We ran DFT (PBEsol) on Ga migration by the interstitial mechanism in theta-Al2O3 in C2/m (path: the lowest for long-range travel along one line, charge +3) (remark: a rival form or path lies close; not checked against measurements) and found that its activation volume for migration (positive when the barrier increases with pressure) is -0.4 Å^3, its dE_m/dε for in-plane biaxial strain, (001) plane (ε > 0 in tension) is -51 meV/% and its slope of the hopping barrier versus tensile strain for uniaxial loading along [100] is 7 meV/%.
We ran r2SCAN meta-GGA on vacancy-assisted diffusion of substitutional Re on Ta sites in WC-type tantalum(III) nitride (path: the lowest for long-range travel within one plane) (remark: a rival form or path lies close; not checked against measurements) and found that its activation volume for migration (positive when the barrier increases with pressure) is 5.9 Å^3, its dE_m/dε for in-plane biaxial strain, (001) plane (ε > 0 in tension) is -246 meV/%, its min. dE_m/dε over orientations (uniaxial stress ∥ [100], tensile ε > 0) is -153 meV/% and its highest change in migration barrier per unit tensile strain over all orientations, uniaxial stress along [100] is -11 meV/%.
When C migration by the interstitial mechanism in rhombohedral LaAlO3 in R-3c (path: the lowest for long-range travel, charge -2) is calculated with r2SCAN meta-GGA (remark: rough, as the host's stress is far from linear; a rival form or path lies close; not checked against measurements), the activation volume for migration (positive when the barrier increases with pressure) is 4.5 Å^3, the dE_m/dε for in-plane biaxial strain, (001) plane (ε > 0 in tension) is -113 meV/%, the min. dE_m/dε over orientations (uniaxial stress ∥ [100], tensile ε > 0) is -174 meV/% and the highest change in migration barrier per unit tensile strain over all orientations, uniaxial stress along [100] is 64 meV/%.
We ran DFT (PBEsol) on vacancy-assisted diffusion of substitutional S on O sites in periclase (magnesium monoxide) (path: the lowest for long-range travel, charge 0) (remark: a rival form or path lies close; not checked against measurements) and found that its activation volume for migration (positive when the barrier increases with pressure) is 8.8 Å^3, its strain derivative of the migration barrier for biaxial strain in the (001) plane (tensile positive), minimum over orientations is -205 meV/%, its rate of change of the diffusion barrier with equibiaxial tensile strain in the (001) plane, highest value over orientations is -77 meV/%, its min. dE_m/dε over orientations (uniaxial stress ∥ [110], tensile ε > 0) is -210 meV/% and its highest change in migration barrier per unit tensile strain over all orientations, uniaxial stress along [110] is 17 meV/%.